ordered Ge1.5Si3.5C (Cm, No. 8) was studied in r²SCAN+SOC, where its D(E) averaged from about 0.4 eV below to about 0.4 eV above EF equals 0.050 states/eV per atom.
A neutral Nb vacancy (14-fold site) in Ti4Nb3Pd (Pmmm) (32-atom cell) was studied in r2SCAN meta-GGA, where its D(E) averaged from about 0.4 eV below to about 0.4 eV above EF equals 1.347 states/eV per atom.
Within r2SCAN meta-GGA, a Ga substitutional on Pt (site 2 of 3) in ZnPt4Ca2Si3 (P-4m2, No. 115) (site fraction 1/16) is found to have a D(E) averaged from about 0.4 eV below to about 0.4 eV above EF of 0.429 states/eV per atom.
PtPd9Au2 (P4/mmm) was studied in r2SCAN meta-GGA, where its D(E) averaged from about 0.4 eV below to about 0.4 eV above EF equals 1.440 states/eV per atom.
Within r2SCAN meta-GGA, a neutral Te self-interstitial in ordered In0.75Ga0.25Te (Pmmm, No. 47) (supercell of 32 atoms) is found to have a D(E) averaged from about 0.4 eV below to about 0.4 eV above EF of 0.377 states/eV per atom.
A neutral Pt vacancy (site 1 of 4) in ordered PtS1.25Te0.75 (Pm, No. 6) (supercell of 24 atoms) was studied in rev-vdW-DF2, where its D(E) averaged from about 0.4 eV below to about 0.4 eV above EF equals 0.368 states/eV per atom.
Within mBEEF, PdNb3 (Pm-3n, No. 223) is found to have a D(E) averaged from about 0.4 eV below to about 0.4 eV above EF of 1.075 states/eV per atom.
A Sb substitutional on Ta in L12 Co3Ta (Sb doping level: 25%) was studied in AM05, where its D(E) averaged from about 0.4 eV below to about 0.4 eV above EF equals 1.206 states/eV per atom.
Within r²SCAN+rVV10, Ga2NiBa (P2_1/m, No. 11) is found to have a D(E) averaged from about 0.4 eV below to about 0.4 eV above EF of 0.563 states/eV per atom.
Within r2SCAN meta-GGA, a neutral Pd vacancy in AlPdSrBa (R3m, No. 160) (supercell of 28 atoms) is found to have a D(E) averaged from about 0.4 eV below to about 0.4 eV above EF of 0.888 states/eV per atom.
Within DFT (PBEsol), HfZr2Pd (P4/mmm) is found to have a D(E) averaged from about 0.4 eV below to about 0.4 eV above EF of 0.889 states/eV per atom.
SnPd2Se3 (P-3, No. 147) was studied in r2SCAN meta-GGA, where its D(E) averaged from about 0.4 eV below to about 0.4 eV above EF equals 0.488 states/eV per atom.
A Fe substitutional on Au in Au2Ti (I4/mmm, No. 139) (site fraction 1/18) was studied in r²SCAN+rVV10 (remark: doubtful), where its D(E) averaged from about 0.4 eV below to about 0.4 eV above EF equals 0.491 states/eV per atom, its degree of spin polarisation around EF equals 7.56 %, its net spin magnetic moment per cell equals 2.024 Bohr magnetons and its maximum local spin moment equals 2.594 Bohr magnetons.
A neutral O vacancy (site 2 of 4) in Nb2HfSr3O9 (P4/mmm, No. 123) (supercell of 30 atoms) was studied in r²SCAN-L, where its D(E) averaged from about 0.4 eV below to about 0.4 eV above EF equals 0.207 states/eV per atom.
Within DFT (PBEsol), a neutral Rh vacancy (site 1 of 2) in Y4Rh3Au (P4/mmm) (32-atom cell) is found to have a D(E) averaged from about 0.4 eV below to about 0.4 eV above EF of 0.609 states/eV per atom.
Within r2SCAN meta-GGA, a neutral Ni vacancy (next to 4 Al and 8 Ni) in AlNi6Zr (P4/mmm, No. 123) (supercell of 32 atoms) is found to have a D(E) averaged from about 0.4 eV below to about 0.4 eV above EF of 0.697 states/eV per atom.